First-principles data

## cubic ordered In₀.₇₅Ga₀.₂₅Bi (P4̄3m)
HSE06 results
DOS near EF (about ±0.4 eV): 0.372 states/eV per atom

## Hf2Zr2C2SO (P2/m)
r2SCAN results
mean atomic volume: 13.8 Å³/atom

## tetragonal Ba₂Au₃Sn₄Ge (P4̄m2), neutral Ge on the Sn site (site 1 of 3), 30-site supercell
HSEsol results
DOS near EF (about ±0.4 eV): 0.329 states/eV per atom

## trigonal Ta₅Nb₅C₂N₃ (P3m1), substitutional W impurity at the Ta site (site 1 of 5), 20% W substitution
HSE06 results
DOS near EF (about ±0.4 eV): 0.323 states/eV per atom

## rhombohedral sodium niobate (R3c), substitutional Hg impurity at the Na site, on 1 of 8 sublattice sites
r2SCAN results
calculated width of the largest electronic gap close to EF: 2.190 eV
calculated HOMO-LUMO energy gap ΔEHL: 0.554 eV
lab value: undoped NaNbO3 (Pbcm): band gap 3.28 eV (approximate)

## triclinic LaNiCu₂ (P1̄), (110) surface, 12.1 Å thick
HSEsol results
remark: doubtful: it includes the strain energy of another functional's geometry
surface energy: 1.18 J m-2

## tetragonal Co₂HfSi₂ (I4/mmm), substitutional Au impurity at the Si site, on 1 of 10 sublattice sites
r2SCAN+rVV10 results
substitutional energy: 2.70 eV

## monoclinic ordered Sn₀.₁₈₇₅Ge₀.₈₁₂₅ (Cm), substitutional Ga impurity at the Sn site (site 1 of 3), on 1 of 6 sublattice sites
AM05 results
remark: doubtful: it includes the strain energy of another functional's geometry
substitutional energy: -0.09 eV